{"formula": "1L-SnS2 on polar 1L-CuGaP2Se6", "case": "√3×√3 SnS2 on the Cu side of the 1×1 polar layer, rotated 30°, polar layer strained to match and polarized toward the interface", "xc": "rev-vdW-DF2 with spin-orbit coupling", "remark": "not checked against measurements", "VBM energy difference ΔE_VBM (SnS2 minus polar layer) [eV]": -1.161, "SnS2 VBM with respect to the vacuum level below the polar layer [eV]": -6.978, "conduction-band offset (CBO) of SnS2 with respect to the polar layer [eV]": -0.278, "conduction-band minimum (CBM) energy of SnS2, with the vacuum level below the polar layer set to zero [eV]": -5.423}